Computed values

## Ce$_{2}$AsI$_{2}$ (P-3m1)
r²SCAN+rVV10 results
Ce–As nearest-neighbor distance: 2.99 Å
Ce–I nearest-neighbor distance: 3.25 Å

## ZnCr2VO6 (P1)
r²SCAN+U results
E$_{hull}$: 76 meV/atom
ρ: 5.30 g cm⁻³

## Y$_{5}$GaSe$_{5}$ (C2/m)
r²SCAN+rVV10 results
R(450 nm): 27 %
R(550 nm): 24 %
R(633 nm): 23 %
R(650 nm): 24 %

## ZrSn(PO$_{4}$)$_{2}$ (C2/m)
r2SCAN results
enthalpy of formation: -2.57 eV per atom

## La4OsPtBr2 (P2/m)
r²SCAN+rVV10 results
CIE 1976 lightness: 62
a*: 4
b* coordinate in CIELAB colour space: -7
CIELAB chroma: 8

## CaAu$_{2}$GaAl (P4/nmm)
r2SCAN results
modulus of rigidity: 24.3 GPa
tensile modulus: 66.7 GPa
ν: 0.37
ρ: 8.72 g cm⁻³
hydrostatic bulk modulus: 84.7 GPa
universal anisotropy index (5G_V/G$_{R}$ + K$_{V}$/K$_{R}$ − 6): 0.28

## Pb$_{2}$Cu$_{3}$B$_{4}$O$_{11}$ (P2/c)
r2SCAN results
net magnetization: 0.00 Bohr magnetons per atom

## Au6SnSb2 (Fdd2)
r2SCAN results
D(E$_{F}$): 0.32 per eV per atom

## HfCuZn$_{2}$ (Cmcm)
r2SCAN results
Cu–Zn nearest-neighbor distance: 2.45 Å
Hf–Cu nearest-neighbor distance: 2.69 Å

## PdP$_{3}$O$_{9}$ (P-1)
r2SCAN results
44 component of the elastic stiffness tensor in Voigt notation: 40.5 GPa
55 component of the elastic stiffness tensor in Voigt notation: 40.2 GPa
66 component of the elastic stiffness tensor in Voigt notation: 19.7 GPa
14 component of the elastic stiffness tensor in Voigt notation: -8.5 GPa
15 component of the elastic stiffness tensor in Voigt notation: -5.3 GPa
16 component of the elastic stiffness tensor in Voigt notation: -2.4 GPa

## La2Ir4InSb3 (P-4m2)
r2SCAN results
In 5s electron count per atom (filled states): 1.1
barycentre of the filled part of the In 5s band referenced to the Fermi energy: -6.32 eV
In 5p electron count per atom (filled states): 2.1
barycentre of the filled part of the In 5p band referenced to the Fermi energy: -3.61 eV
Sb 5s electron count per atom (filled states): 1.5
barycentre of the filled part of the Sb 5s band referenced to the Fermi energy: -10.65 eV

## RbK2InCl6 (R3, rhombohedral)
r²SCAN+rVV10 results
in-plane (ab) hole effective mass: 22 m0
hole effective mass along [001]: 30 m0

## Ta2Pt9Al (P4/mmm)
r2SCAN results
DOS at the Fermi level (SOC included): 0.47 per eV per atom
spin-orbit-corrected cohesive energy E$_{coh}$: 6.10 eV per atom

## Y$_{2}$Sb$_{2}$O (C2/m)
r²SCAN+rVV10 results
Y 4d electron count per atom (filled states): 1.8
barycentre of the filled part of the Y 4d band referenced to the Fermi energy: -3.73 eV
Sb 5s electron count per atom (filled states): 1.6
barycentre of the filled part of the Sb 5s band referenced to the Fermi energy: -9.49 eV
Sb 5p electron count per atom (filled states): 3.6
barycentre of the filled part of the Sb 5p band referenced to the Fermi energy: -2.68 eV

## Cu$_{2}$ZnIn$_{2}$S$_{5}$ (Cm)
HSE06 results
theoretical VBM–CBM gap: 1.16 eV

## CaZn2Cl6 (C2/m)
r²SCAN+rVV10 results
electron effective mass m* (in-plane): 0.49 m0
electron DOS effective mass: 0.54 m0
conduction band effective density of states N$_{c}$ at 300 K: 9.9e+18 per cm³
E$_{CB2}$ − E$_{CB1}$: 0.62 eV
m$_{h}$: 2.7 m0
hole effective mass parallel to the layers: 1.9 m0

## Sc$_{6}$PS$_{3}$ (P2$_{1}$/m)
r2SCAN results
ρ × λ (worst axis): 43.7 ×10⁻¹⁶ Ω m²

## RbMnAuCl6 (C2)
HSE06 results
theoretical VBM–CBM gap: 2.02 eV

## Sc$_{8}$P$_{3}$Te$_{3}$S (R-3m)
r2SCAN results
plasma frequency: 2.34 eV
rms electron group velocity at E$_{F}$: 3.07 ×10⁵ m/s
resistivity–mean free path product (ρλ): 30.4 ×10⁻¹⁶ Ω m²
smallest intraband plasma frequency: 1.37 eV
largest intraband plasma frequency: 2.69 eV
ρ$_{0λ}$ along the best axis: 23.4 ×10⁻¹⁶ Ω m²

## La$_{8}$RhIr$_{4}$ (R-3m)
r2SCAN results
μ_0M_s: 0.015 T
degree of spin polarisation at the Fermi energy: 13 %

## La$_{8}$Rh$_{2}$C (C2/m)
r2SCAN results
La 5d electron count per atom (filled states): 2.1
barycentre of the filled part of the La 5d band referenced to the Fermi energy: -1.42 eV
La 4f electron count per atom (filled states): 0.1
barycentre of the filled part of the La 4f band referenced to the Fermi energy: -1.52 eV
Rh 4d electron count per atom (filled states): 8.3
barycentre of the filled part of the Rh 4d band referenced to the Fermi energy: -2.63 eV

## RbUF$_{5}$ (P2$_{1}$/c)
r²SCAN+U results
theoretical VBM–CBM gap: 1.86 eV

## CaPdSn (P-62m)
r2SCAN results
DOS at the Fermi level (SOC included): 0.43 per eV per atom

## Cs2USe3 (Cmcm, orthorhombic)
HSE06 results
theoretical VBM–CBM gap: 2.46 eV

## Y12Rh6In (Im-3)
r2SCAN results
atomic volume: 25.5 Å³ per atom

## RbBiZnF6 (P-31c)
r2SCAN results
in-plane (ab) hole effective mass: 6.3 m0

## NdNi9In2 (P4/mbm)
r2SCAN results
In 5p electron count per atom (filled states): 2.5
barycentre of the filled part of the In 5p band referenced to the Fermi energy: -3.87 eV

## Ta4NbGe3 (I4/mcm)
r2SCAN results
interband ε$_{2}$ at 0.5 eV: 73
interband ε$_{2}$ at 0.75 eV: 47
interband ε$_{2}$ at 1 eV: 39
interband ε$_{2}$ at 1.25 eV: 29
interband ε$_{2}$ at 1.5 eV: 25
interband ε$_{2}$ at 2 eV: 25

## Yb$_{2}$Ni$_{21}$B$_{6}$ (Fm-3m)
r2SCAN results
site-projected magnetic moment of Yb: 0.63 μ_B

## La$_{2}$PtGa$_{10}$ (I4/mmm)
r2SCAN results
atomic volume: 19.6 Å³ per atom

## MgRuAl (I4mm)
r2SCAN results
mean net atomic charge of Mg from Bader analysis: 1.56 e
mean net atomic charge of Ru from Bader analysis: -2.83 e
mean net atomic charge of Al from Bader analysis: 1.27 e

## U$_{2}$NpO$_{6}$ (P-3m1)
r²SCAN+U results
enthalpy of formation: -3.67 eV per atom